Simulation summary

According to DFT (r2SCAN), Mg10TlAl (space group C2) has a V/N of 21.9 A^3/atom.